r2SCAN+rVV10 run on single-layer AlInSe2Te with the α-In2Se3 structure, layer sequence Se–Al–Te–In–Se from the bottom, polar phase with the 4-coordinated metal on the bottom, coherent switching at fixed cell from the state with the 4-fold metal below and 6-fold above, s: path length over all atoms (remark: not checked against measurements) finished: electrostatic potential discontinuity Δφ(s = 0.38 Å), upper vacuum minus lower = -1.39 V, electrostatic potential discontinuity Δφ(s = 0.77 Å), upper vacuum minus lower = -1.30 V, electrostatic potential discontinuity Δφ(s = 1.17 Å), upper vacuum minus lower = -1.17 V, electrostatic potential discontinuity Δφ(s = 1.55 Å), upper vacuum minus lower = -0.99 V, electrostatic potential discontinuity Δφ(s = 1.94 Å), upper vacuum minus lower = -0.69 V, electrostatic potential discontinuity Δφ(s = 2.33 Å), upper vacuum minus lower = -0.30 V